vdW-DF-C09 run on AgHf₃Sb₂Zr₃ (No. 189) (remark: doubtful: it includes the strain energy of another functional's geometry) finished: ΔHf = -0.42 eV atom⁻¹
DFT-PBEsol run on PbSe₂Zn (No. 122) (remark: doubtful: the cell is unstable against strain in DFT) finished: elastic constant C11 = 106.1 GPa, elastic constant C12 = 60.50 GPa, elastic constant C13 = 35.15 GPa, elastic constant C33 = 25.28 GPa, elastic constant C44 = 7.66 GPa